## amorphous oxide of In and Ga in the atomic ratio 3:1, O atom (bonded to 3 In and 1 Ga; 3.52 Å from the defect) at an O vacancy (charge +2; the missing O was bonded to 3 In; nearest metals In at 2.4 Å, In at 2.6 Å, In at 2.8 Å, In at 2.8 Å and Ga at 2.9 Å)
HSE06 on r²SCAN geometries results
remark: such values missed their lab check; a learned potential made the glass
quadrupole coupling C_Q of ¹⁷O: 2.37 MHz

## amorphous oxide of In and Zn in the atomic ratio 2:1, O atom (bonded to 4 In at 2.21 to 2.40 Å), undefected host, quenched structure no. 6
r²SCAN with semicore states results
remark: such values missed their lab check; a learned potential made the glass
quadrupole coupling C_Q of ¹⁷O: 2.36 MHz